Computed values

Formula	Symmetry	Method	Remark	Result
CoScZn2	Cmcm, orthorhombic	DFT (r2SCAN)	-	energy of formation -0.2 eV/atom
Cl3GaRb	P21/c, monoclinic	r²SCAN+rVV10	-	energy of formation -1.8 eV/atom
Sc12NbC7	R-3	DFT (r2SCAN)	-	plasma frequency 1.61 eV; rms Fermi velocity 1.78 ×10⁵ m/s; resistivity times mean free path 37.8 ×10⁻¹⁶ Ω m²; lowest plasma frequency 1.53 eV; highest plasma frequency 1.65 eV; resistivity times mean free path along best axis 36.6 ×10⁻¹⁶ Ω m²
C2NS2Sc6	C2/m, monoclinic	DFT (r2SCAN)	-	mean Bader basin volume (Sc) 11.9 Å³; mean Bader basin volume (C) 18.6 Å³; mean Bader basin volume (N) 15.7 Å³; mean Bader basin volume (S) 24.3 Å³
BaMg2O8V2	I41/acd, tetragonal	DFT (r2SCAN)	-	energy of formation -3.0 eV/atom
Br4CaInNa	Imma, orthorhombic	r²SCAN+rVV10	-	electron mass (along c) 0.92 m_e; electron mass (along a) 1.4 m_e; electron mass (along b) 2.5 m_e
YHfPt	Pnma	DFT (r2SCAN)	-	colour CIELAB (L*) 73; colour CIELAB (a*) 2; colour CIELAB (b*) 8; colour CIELAB (C*) 8
TiNbC	P3m1	DFT (r2SCAN)	-	electrons per atom (filled shells, Ti 3d) 2.8; band centre from the Fermi level (filled shells, Ti 3d) -2.07 eV; electrons per atom (filled shells, Nb 4d) 4.1; band centre from the Fermi level (filled shells, Nb 4d) -2.48 eV; electrons per atom (filled shells, C 2p) 3.3; band centre from the Fermi level (filled shells, C 2p) -3.84 eV
B33 titanium nickelide	-	DFT (r2SCAN)	-	unscreened plasma energy of free electrons 3.02 eV; least unscreened plasma energy over polarisations 2.56 eV; sunlight absorbed by an opaque piece 42 %; daylight through a 10 nm film 21 %; mean interband ε2 from 800 to 2500 nm 46
La2Ni2Sn	C2/c, monoclinic	DFT (r2SCAN)	-	mean Bader basin volume (La) 22.8 Å³; mean Bader basin volume (Ni) 18.7 Å³; mean Bader basin volume (Sn) 28.2 Å³
GaLi2NiO4	P2/m, monoclinic	r²SCAN+U	-	mean electron mass 2.60 m_e
CsAgZnCl5	C2/c	r²SCAN+rVV10	-	electron mass (along c) 0.38 m_e; electron mass (along b) 38 m_e
Na2MgPaS4	P2/m	DFT (r2SCAN)	-	mean Bader basin volume (Na) 9.2 Å³; mean Bader basin volume (Mg) 6.0 Å³; mean Bader basin volume (Pa) 19.7 Å³; mean Bader basin volume (S) 32.3 Å³
Ag2ORb6	P63mc, hexagonal	DFT (r2SCAN)	-	nearest neighbours (Rb–O) 2.71 Å; nearest neighbours (Rb–Ag) 3.93 Å
AlCo5	Cmmm, orthorhombic	DFT (r2SCAN)	metallic, and in good metals electrons carry most of the heat	electronic thermal conductivity by Wiedemann Franz at 300 K (PBEsol) 73 W/(m K); bulk over shear modulus 1.80; longitudinal sound speed 6.44 km/s; transverse sound speed 3.64 km/s; mean sound speed 4.05 km/s; Debye temperature 537 K; minimum lattice thermal conductivity 1.5 W/(m K)
CNTi6	P-31c, trigonal	DFT (r2SCAN)	-	interband ε2 (0.5 eV) 65; interband ε2 (0.75 eV) 46; interband ε2 (1 eV) 27; interband ε2 (1.25 eV) 29; interband ε2 (1.5 eV) 26; interband ε2 (2 eV) 21
NRhSr	P42/mmc, tetragonal	DFT (r2SCAN)	-	absorption of a small sphere in water (400 to 700 nm) 28 μm²/μm³; absorption of a small sphere in water (700 to 1350 nm) 6.5 μm²/μm³
Er2O11Te4	C2/c, monoclinic	hybrid DFT (HSE06)	4f levels left out	calculated band gap 4.6 eV
BiNbTi2	P4/mmm, tetragonal	DFT (r2SCAN)	-	mean Bader charge (Ti) 0.80 e; mean Bader charge (Nb) -0.45 e; mean Bader charge (Bi) -1.16 e
MgRuY2	P4/mmm, tetragonal	DFT (r2SCAN)	-	electrons per atom (filled shells, Y 4d) 2.2; band centre from the Fermi level (filled shells, Y 4d) -1.78 eV; electrons per atom (filled shells, Ru 4d) 7.5; band centre from the Fermi level (filled shells, Ru 4d) -1.93 eV
MgRhSn3	C2/m, monoclinic	DFT (r2SCAN)	-	interband ε2 (3 eV) 18; interband ε2 (5 eV) 6.5
COs2Zr4	Fd-3m, cubic	DFT (r2SCAN)	-	plasma frequency 1.97 eV; rms Fermi velocity 2.06 ×10⁵ m/s; resistivity times mean free path 28.7 ×10⁻¹⁶ Ω m²
BiCInY4	Cmcm, orthorhombic	DFT (r2SCAN)	-	permittivity at 633 nm (ε1) 3.2; permittivity at 633 nm (ε2) 15
BaAl2P2	P21/m	hybrid DFT (HSE06)	-	calculated band gap 0.6 eV